Computed values

thermal ALD of Ru on Ru(10-11) from Ru(cymene)(chd), then NH3, doses: 10 Pa for 2 s then 100 Pa for 10 s, with 5 s purges, chd: 1,3-cyclohexadiene, cymene: p-cymene
functional: a mean-field microkinetic model on RPBE//rev-vdW-DF2 (worse than guessing on published processes)
remark: this model missed its lab check; the model has no sink for the precursor's carbon, so any that stays limits growth; no growth of Ru; that may be false, as this functional puts deposition too far uphill
net GPC (Ru, 100 °C): 0.00 atoms/nm²
net GPC (Ru, 200 °C): 0.00 atoms/nm²
net GPC (Ru, 300 °C): 0.00 atoms/nm²
net GPC (Ru, 400 °C): 0.00 atoms/nm²